Computed values

DFT (r2SCAN) run on a-InGaZnO4 (cooling rate 3 K/ps), O atom (bonded to 1 In, 1 Ga and 1 Zn; 3.17 Å from the defect) at an O vacancy holding one H (charge -1; as H on metal; the missing O was bonded to 3 In; nearest metals In at 1.9 Å, In at 1.9 Å, In at 2.0 Å, Zn at 2.9 Å and Ga at 3.5 Å) (remark: such values missed their lab check; a learned potential made the glass; metals trap two of the electrons, and in HSE06 such forms are almost never as stable as charge +1; includes a lasting rearrangement of the glass) finished: ¹⁷O QCC (C_Q) = 4.06 MHz, asymmetry η_Q of the quadrupole coupling tensor = 0.35